First-principles data

Q: What does r2SCAN give for SnSiO4 (Pmmm)?
A: The E_f is -2.15 eV atom⁻¹.

Q: What does SevenNet-0 (machine-learned potential) give for orthorhombic InSn (Pmmn)?
A: The E_f is 0.00 eV atom⁻¹.

Task: estimate the LDA result for tetragonal Ti2W (I4/mmm) (remark: doubtful: it includes the strain energy of another functional's geometry).
Answer: E_f 0.05 eV atom⁻¹

Task: estimate the BLYP result for tetragonal Ni3Sn (I4/mmm) (remark: doubtful: it includes the strain energy of another functional's geometry).
Answer: E_f 0.02 eV atom⁻¹
As measured, Ni3Sn (P63/mmc) has a formation enthalpy of -97.3 kJ/mol (298 K).

Q: What does r²SCAN+SOC give for B19 WIr?
A: The E_f is -0.29 eV atom⁻¹.

Q: What does TM give for a two-dimensional (2D) nanosheet of rhombohedral CaGe2P2 (R-3m) (layer number N = 1) (remark: doubtful: it includes the strain energy of another functional's geometry)?
A: The E_f is -0.36 eV atom⁻¹.

Task: estimate the PBEsol result for monoclinic La6CO5 (C2/m).
Answer: E_f -2.50 eV atom⁻¹

Q: What does HSE06 give for rhombohedral SrCaTi2F12 (R-3m)?
A: The E_f is -3.75 eV atom⁻¹.

Task: estimate the HSE06 result for La2ScAlO6 (R-3).
Answer: E_f -3.60 eV atom⁻¹

Q: What does TM give for tetragonal Cu8In (I4/mmm) (remark: doubtful: it includes the strain energy of another functional's geometry)?
A: The E_f is 0.01 eV atom⁻¹.

Task: estimate the WC result for Pt3Ni4 (R3m) (remark: doubtful: it includes the strain energy of another functional's geometry).
Answer: E_f 0.03 eV atom⁻¹

Q: What does r2SCAN give for tetragonal SrRuRhSi2 (I-4m2)?
A: The E_f is -0.88 eV atom⁻¹.

Task: estimate the rMS-RPBEl result for MoCrAsP3 (Cm) (remark: doubtful: it includes the strain energy of another functional's geometry).
Answer: E_f -0.31 eV atom⁻¹

Q: What does SevenNet-l3i5 (machine-learned potential) give for YRu4As12 (Im-3)?
A: The E_f is -0.44 eV atom⁻¹.

Task: estimate the SevenNet-l3i5 (machine-learned potential) result for hexagonal SrPd2Ga (P6_3/mmc).
Answer: E_f -0.70 eV atom⁻¹

Q: What does WC give for c-zirconium(IV) nitride (I-43d) (remark: doubtful: it includes the strain energy of another functional's geometry)?
A: The E_f is -1.70 eV atom⁻¹.

Q: What does PBEsol+D3 give for a two-dimensional (2D) nanosheet of rhombohedral zinc metastannate (ZnSnO3) (R3m) (layer number N = 1)?
A: The E_f is -1.37 eV atom⁻¹.

Q: What does LDA give for FeOs2RuAl8 (Pm) (remark: doubtful: it includes the strain energy of another functional's geometry)?
A: The E_f is -0.44 eV atom⁻¹.

Task: estimate the PBEsol result for hexagonal NbIr3 (P6_3/mmc).
Answer: E_f -0.64 eV atom⁻¹

Task: estimate the PBEsol result for RuPt (R-3m).
Answer: E_f -0.01 eV atom⁻¹

Task: estimate the PBEsol result for trigonal IrNi2Sb6 (P-31m).
Answer: E_f -0.24 eV atom⁻¹

Q: What does MACE-MPA-0 (machine-learned potential) give for Ca4Mg5Sc (P4/mmm)?
A: The E_f is -0.06 eV atom⁻¹.

Q: What does optB86b-vdW give for orthorhombic Sr2Mn4Si3Ge (Amm2) (remark: doubtful: it includes the strain energy of another functional's geometry)?
A: The E_f is -0.21 eV atom⁻¹.

Task: estimate the r2SCAN result for monoclinic ScZrCoSi2 (C2/m).
Answer: E_f -0.88 eV atom⁻¹